First-principles data

Formula & Space group & System & Method & Remark & Result \\
\hline
trigonal As2 Cl9 Rb3 & P$\bar{3}$m1 & - & r2SCAN+rVV10 & - & density ρ 3.12 g cm⁻³; formation energy ΔE$_{cp}$ relative to the most competing phases -35 meV per atom; cohesive energy per atom 3.01 eV per atom \\
cubic Br6 Rb2 Ta1 & Fm$\bar{3}$m & - & r2SCAN+rVV10 & - & magnetic moment per atom 0.11 μB per atom \\
orthorhombic Au2 Cs1 Li1 S2 & Cmme & - & r2SCAN+rVV10 & - & density ρ 6.82 g cm⁻³; formation energy ΔE$_{cp}$ relative to the most competing phases 87 meV per atom; cohesive energy per atom 3.47 eV per atom \\
orthorhombic Mn1 O3 Tc1 & Pnma & - & r2SCAN+U & - & density ρ 6.21 g cm⁻³; formation energy ΔE$_{cp}$ relative to the most competing phases 0 meV per atom \\
orthorhombic Co1 Cs1 O2 & Pna2$_{1}$ & double counting: following, kelvin: 600 & PBEsol+DMFT at 600 K & - & spectral weight on magnetic ions normalised to the total at the poorer edge of the DMFT energy gap, assigned 0 if there is no gap or a broad band sets it 78 % \\
monoclinic F4 Na2 Ni1 & P2$_{1}$/c & element: Na & r²SCAN & - & average sodium binding energy E$_{b}$ 5.50 eV per atom; average potential vs. Na metal for complete Na removal 5.50 V; volume expansion on Na insertion, relative to the empty host 53.0 %; decomposition energy after full sodium extraction (negative if stable) 40 meV per atom; gravimetric energy density as a cathode for Na-ion batteries 1632 Wh/kg \\
orthorhombic H1 K1 O3 Si1 & Cmce & - & r2SCAN+rVV10 & - & density ρ 2.53 g cm⁻³; formation energy ΔE$_{cp}$ relative to the most competing phases -24 meV per atom; cohesive energy per atom 5.15 eV per atom \\
monoclinic Cl6 Gd1 Li3 & C2/m & - & r2SCAN+rVV10 & - & volume 21.6 Å3/atom \\
tetragonal Bi1 Gd1 Pd2 & I4/mmm & - & r²SCAN & - & magnetic moment per atom 0.00 μB per atom \\
tetragonal F4 K2 Pt1 & P4/mmm & - & HSE06 & - & calculated VBM–CBM gap 3.51 eV \\
orthorhombic Cd2 Li1 & Immm & - & r²SCAN & - & magnetic moment per atom 0.00 μB per atom \\
orthorhombic Al1 Ge2 Li1 Sr2 & Pmmn & - & r²SCAN & - & density ρ 3.88 g cm⁻³; cohesive energy per atom 3.35 eV per atom; density of states at the Fermi level 0.139 per eV per atom \\
Sc5VC4F4 & Pm & - & a learned potential, which relaxed it where DFT didn't & - & V (MLIP-relaxed) 11.95 Å3/atom; formation energy (MLIP relaxation, no DFT) -1.987 eV per atom; energy above hull after MLIP-only relaxation 85 meV per atom \\
monoclinic O4 V1 Yb2 & P2$_{1}$/c & - & r2SCAN+U & the magnetic order is undecided & maximum local moment m$_{max}$ 1.52 μ_B; volume magnetization μ$_{0M}$ 0.00 T; absolute DOS spin polarization at E$_{F}$ 0.0 % \\
monoclinic Ag1 Li2 O4 Ta1 & P2/c & - & r²SCAN & - & calculated VBM–CBM gap 2.71 eV \\
monoclinic K1 O6 Ti2 V1 & C2/m & - & r2SCAN+rVV10 & - & bulk modulus 72 GPa \\